| formula | space group | system | theory | remark | result |
|---|---|---|---|---|---|
| InP (indium monophosphide) | No. 216 | ordered alloy with manganese at a site fraction x = 1/8 on the indium sublattice, F$\bar{4}$3m In$_{7}$MnP$_{8}$ simulation cell, zero net charge | DFT-r2SCAN | - | lattice constant a$_{avg}$ expressed for the parent unit cell 5.857 Å; μ(Mn) 3.86 Bohr magnetons |
| TiN (titanium(III) nitride) | No. 225 | ordered V-for-Ti substitution (1 per 8 Ti sites), neutral Ti7VN8 cell of symmetry Fm-3m | DFT-PBEsol | may be of another magnetic state | lattice constant a$_{avg}$ expressed for the parent unit cell 4.187 Å |